formula	symmetry	system	theory	remark	magnetic moment per atom [μB per atom]
ScMn2Ge4	I4/mmm	-	r²SCAN	-	0.99
GeMn2	P63/mmc	FM state	HSE12s	-	2.34
CrN5Ti4	R-3m	keeping the Hf4CrN5 lattice	r²SCAN	-	0.26
FeMgPdPt	Pmma	Pmma atomic arrangement with 100% mixed pairs	r²SCAN	-	0.93
F6HfMn	Fm-3m	UUDD spin arrangement	r²SCAN	-	0.00
Ba2Cu2S5U	C2/m	-	optB88-vdW+U+SOC	-	0.16
Fe2Ge2Y	I4/mmm	+2.25% (001) biaxial strain, out-of-plane dimension fixed	r²SCAN	doubtful: it relaxed to a cell whose proportions differ from the given one's by over 8%	1.07
AsCu5Mn	P4/mmm	5 GPa	GGA-PBEsol	-	0.56
O6V2W	C2	AFM, alternating (110) planes	HSE	-	0.00
S8TiVZr2	P-3m1	1 GPa	rev-vdW-DF2	-	0.09
ScIrFeB2	I-4m2	-	r²SCAN	-	0.46
ZrTiCo2	Fm-3m	-1.6% biaxial strain in the (111) plane	N12	-	0.20